* polar orthorhombic (space group No. 29) HfO2 co-substituted with La (12.5% of cation sites) and Ti (6.25% of cation sites) plus compensating O-site vacancies (3.12% of O sites), zero stress, one Hf26La4Ti2O62 special quasirandom structure (SQS): r²SCAN+rVV10 (remark: not checked against measurements; the polar phase is strongly distorted; uncertain, as one strain is very soft) arithmetic mean of the Voigt and Reuss bulk moduli 178 GPa, VRH shear modulus 74 GPa
* polar orthorhombic (Pca21) ZrO2 with Ga on 3.12% of the cation sites and Ta on 3.12% of the cation sites, zero stress, one Zr30GaTaO64 special quasirandom structure (SQS): DFT (PBEsol) (remark: not checked against measurements) arithmetic mean of the Voigt and Reuss bulk moduli 199 GPa, VRH shear modulus 100 GPa
* polar orthorhombic ZrO2 (space group Pca2_1) with 6.25% of the cations replaced by Ga and 3.12% of the anions replaced by F, zero stress, one Zr30Ga2O62F2 special quasirandom structure (SQS): r2SCAN meta-GGA (remark: not checked against measurements) arithmetic mean of the Voigt and Reuss bulk moduli 188 GPa, VRH shear modulus 94 GPa
* polar orthorhombic (Pca21) ZrO2 with Sc on 3.12% of the cation sites and Nb on 3.12% of the cation sites, stress-free, one quasi-random Zr30ScNbO64 cell: HSE06 hybrid DFT (remark: not checked against measurements) arithmetic mean of the Voigt and Reuss bulk moduli 203 GPa, VRH shear modulus 108 GPa
* tetragonal (P42/nmc) ZrO2 doped with 12.5 cation% Ge clustered on neighboring cation sites, fully relaxed Zr28Ge4O64 supercell: r²SCAN+rVV10 (remark: not checked against measurements) arithmetic mean of the Voigt and Reuss bulk moduli 193 GPa, VRH shear modulus 62 GPa
* polar orthorhombic ZrO2 (space group Pca2_1) with 6.25% of the cations replaced by Gd and 3.12% of the anions replaced by F, zero stress, one Zr30Gd2O62F2 special quasirandom structure (SQS): DFT-LDA (remark: not checked against measurements) arithmetic mean of the Voigt and Reuss bulk moduli 220 GPa, VRH shear modulus 104 GPa
* 6.25 cat% Al-doped polar orthorhombic HfO2 (Pca21) with charge-compensating vacancies on 1.56% of the oxygen sites and dopants sequentially filling neighboring cation layers perpendicular to the c axis, fully relaxed Hf30Al2O63 supercell: r2SCAN meta-GGA (remark: not checked against measurements) arithmetic mean of the Voigt and Reuss bulk moduli 193 GPa, VRH shear modulus 100 GPa
* polar orthorhombic (Pca21) Hf0.5Zr0.5O2 with Al on 18.8% of the cation sites and compensating vacancies on 4.69% of the O sites, stress-free, one quasi-random Hf13Zr13Al6O61 cell: DFT (PBEsol) (remark: not checked against measurements) arithmetic mean of the Voigt and Reuss bulk moduli 172 GPa, VRH shear modulus 82 GPa
* monoclinic Hf0.5Zr0.5O2, space group P21/c, doped with lanthanum (12.5% of cation sites) and containing 3.12% compensating oxygen vacancies, zero stress, one Hf14Zr14La4O62 special quasirandom structure (SQS): r²SCAN+rVV10 (remark: not checked against measurements) arithmetic mean of the Voigt and Reuss bulk moduli 172 GPa, VRH shear modulus 81 GPa
* polar orthorhombic (space group No. 29) Hf0.5Zr0.5O2 co-substituted with Y (3.12% of cation sites) and Ga (3.12% of cation sites) plus compensating O-site vacancies (1.56% of O sites), zero stress, one Hf15Zr15YGaO63 special quasirandom structure (SQS): r2SCAN meta-GGA (remark: not checked against measurements) arithmetic mean of the Voigt and Reuss bulk moduli 205 GPa, VRH shear modulus 100 GPa
* polar orthorhombic (Pca21) ZrO2 with Al on 3.12% of the cation sites, Y on 3.12% of the cation sites and compensating vacancies on 1.56% of the O sites, stress-free, one quasi-random Zr30AlYO63 cell: DFT-LDA (remark: not checked against measurements) arithmetic mean of the Voigt and Reuss bulk moduli 213 GPa, VRH shear modulus 99 GPa
* sub-stoichiometric tetragonal ZrO2 (P42/nmc) with 1.56% uncompensated vacancies on O sites, fully relaxed Zr32O63 supercell: r²SCAN+rVV10 (remark: not checked against measurements) arithmetic mean of the Voigt and Reuss bulk moduli 195 GPa, VRH shear modulus 77 GPa
* ZrO2 (Pca2₁) doped with Sn at 6.25% of the cation sublattice, zero stress, one Zr30Sn2O64 special quasirandom structure (SQS): r²SCAN+rVV10 (remark: not checked against measurements) arithmetic mean of the Voigt and Reuss bulk moduli 193 GPa, VRH shear modulus 106 GPa
* polar orthorhombic (Pca21) ZrO2 with Sr on 9.38% of the cation sites and compensating vacancies on 4.69% of the O sites, stress-free, one quasi-random Zr29Sr3O61 cell: r²SCAN+rVV10 (remark: not checked against measurements) arithmetic mean of the Voigt and Reuss bulk moduli 186 GPa, VRH shear modulus 77 GPa
* polar orthorhombic (Pca21) HfO2 with Sr on 9.38% of the cation sites and compensating vacancies on 4.69% of the O sites, stress-free, one quasi-random Hf29Sr3O61 cell: r²SCAN+rVV10 (remark: not checked against measurements; the polar phase is strongly distorted; uncertain, as one strain is very soft) arithmetic mean of the Voigt and Reuss bulk moduli 188 GPa, VRH shear modulus 85 GPa
* monoclinic (P21/c) ZrO2 with Lu on 3.12% of the cation sites and Nb on 3.12% of the cation sites, stress-free, one quasi-random Zr30LuNbO64 cell: r²SCAN+rVV10 (remark: not checked against measurements) arithmetic mean of the Voigt and Reuss bulk moduli 166 GPa, VRH shear modulus 93 GPa
* (Lu, Nb)-codoped t-ZrO2 (P42/nmc) with dopants on 6.25% and 6.25% of cation sites, respectively, zero stress, one Zr28Lu2Nb2O64 special quasirandom structure (SQS): r²SCAN+rVV10 (remark: not checked against measurements) arithmetic mean of the Voigt and Reuss bulk moduli 189 GPa, VRH shear modulus 69 GPa
* polar orthorhombic (Pca21) ZrO2 with Al on 6.25% of the cation sites, Si on 3.12% of the cation sites and compensating vacancies on 1.56% of the O sites, stress-free, one quasi-random Zr29Al2SiO63 cell: r2SCAN meta-GGA (remark: not checked against measurements; the polar phase is strongly distorted) arithmetic mean of the Voigt and Reuss bulk moduli 188 GPa, VRH shear modulus 73 GPa
* lanthanum- and hydrogen-doped tetragonal ZrO2 (space group P42/nmc) with La on 6.25% of the cation sites and H on 3.12% of the anion sites, zero stress, one Zr30La2O62H2 special quasirandom structure (SQS): r²SCAN+rVV10 (remark: not checked against measurements) arithmetic mean of the Voigt and Reuss bulk moduli 185 GPa, VRH shear modulus 66 GPa
* polar orthorhombic (Pca21) HfO2 with Si on 3.12% of the cation sites and Sn on 3.12% of the cation sites, stress-free, one quasi-random Hf30SiSnO64 cell: r2SCAN meta-GGA (remark: not checked against measurements) arithmetic mean of the Voigt and Reuss bulk moduli 180 GPa, VRH shear modulus 99 GPa
* polar Pca2₁ phase of Hf0.75Zr0.25O2 with 12.5 cat.% Al and compensating vacancies on 3.12% of O sites, zero stress, one Hf21Zr7Al4O62 special quasirandom structure (SQS): r²SCAN+rVV10 (remark: not checked against measurements; uncertain, as one strain is very soft) arithmetic mean of the Voigt and Reuss bulk moduli 174 GPa, VRH shear modulus 85 GPa
* Sm-doped tetragonal (P42/nmc) Hf0.5Zr0.5O2 with Sm on 12.5% of cation sites and compensating vacancies on 3.12% of O sites, zero stress, one Hf14Zr14Sm4O62 special quasirandom structure (SQS): r²SCAN+rVV10 (remark: not checked against measurements; the tetragonal cell is distorted, and is tetragonal only on average; nearer to cubic than to tetragonal) arithmetic mean of the Voigt and Reuss bulk moduli 212 GPa, VRH shear modulus 80 GPa
* polar Pca2₁ phase of HfO2 with 6.25 cat.% Lu and compensating vacancies on 1.56% of O sites, zero stress, one Hf30Lu2O63 special quasirandom structure (SQS): DFT-LDA (remark: not checked against measurements) arithmetic mean of the Voigt and Reuss bulk moduli 233 GPa, VRH shear modulus 111 GPa
* polar orthorhombic (Pca21) Hf0.5Zr0.5O2 with Al on 6.25% of the cation sites, Sc on 6.25% of the cation sites and compensating vacancies on 3.12% of the O sites, stress-free, one quasi-random Hf14Zr14Al2Sc2O62 cell: DFT (PBEsol) (remark: not checked against measurements; a more distorted form of the stress-free polar phase is lower; uncertain, as one strain is very soft) arithmetic mean of the Voigt and Reuss bulk moduli 188 GPa, VRH shear modulus 80 GPa
* polar orthorhombic (space group No. 29) Hf0.5Zr0.5O2 co-substituted with La (6.25% of cation sites) and Ge (3.12% of cation sites) plus compensating O-site vacancies (1.56% of O sites), zero stress, one Zr15Hf14La2GeO63 special quasirandom structure (SQS): DFT-LDA (remark: not checked against measurements) arithmetic mean of the Voigt and Reuss bulk moduli 215 GPa, VRH shear modulus 95 GPa
* polar orthorhombic (Pca21) Hf0.5Zr0.5O2 with Cr on 6.25% of the cation sites and compensating vacancies on 1.56% of the O sites, stress-free, one quasi-random Hf15Zr15Cr2O63 cell: HSE06 hybrid DFT (remark: not checked against measurements) arithmetic mean of the Voigt and Reuss bulk moduli 197 GPa, VRH shear modulus 102 GPa
* polar orthorhombic (Pca21) Hf0.5Zr0.5O2 with Cd on 3.12% of the cation sites and compensating vacancies on 1.56% of the O sites, stress-free, one quasi-random Zr16Hf15CdO63 cell: r2SCAN meta-GGA (remark: not checked against measurements) arithmetic mean of the Voigt and Reuss bulk moduli 209 GPa, VRH shear modulus 104 GPa
* monoclinic (P21/c) ZrO2 with Y on 6.25% of the cation sites and compensating vacancies on 1.56% of the O sites, with the dopants filling adjacent cation planes in turn, normal to the polar phase's b axis, stress-free, Zr30Y2O63 cell: r²SCAN+rVV10 (remark: not checked against measurements) arithmetic mean of the Voigt and Reuss bulk moduli 169 GPa, VRH shear modulus 88 GPa
* Hf0.5Zr0.5O2 in the polar orthorhombic Pca2_1 structure with Y replacing 6.25% of the cations and O vacancies on 1.56% (compensating) and 3.12% (uncompensated) of the O sites, zero stress, one Hf15Zr15Y2O61 special quasirandom structure (SQS): r2SCAN meta-GGA (remark: not checked against measurements) arithmetic mean of the Voigt and Reuss bulk moduli 200 GPa, VRH shear modulus 97 GPa
* HfO2 (Pca2₁) doped with Ce at 9.38% of the cation sublattice, zero stress, one Hf29Ce3O64 special quasirandom structure (SQS): HSE06 hybrid DFT (remark: not checked against measurements) arithmetic mean of the Voigt and Reuss bulk moduli 215 GPa, VRH shear modulus 110 GPa
* polar orthorhombic HfO2 (space group Pca2_1) with 3.12% of the cations replaced by Ta and 1.56% of the anions replaced by N, zero stress, one Hf31TaO63N special quasirandom structure (SQS): HSE06 hybrid DFT (remark: not checked against measurements) arithmetic mean of the Voigt and Reuss bulk moduli 221 GPa, VRH shear modulus 119 GPa
* polar orthorhombic (Pca21) Hf0.5Zr0.5O2 with Gd on 12.5% of the cation sites, Ce on 6.25% of the cation sites and compensating vacancies on 3.12% of the O sites, stress-free, one quasi-random Hf13Zr13Gd4Ce2O62 cell: r²SCAN+rVV10 (remark: not checked against measurements; the polar phase is strongly distorted; a more distorted form of the stress-free polar phase is lower) arithmetic mean of the Voigt and Reuss bulk moduli 212 GPa, VRH shear modulus 82 GPa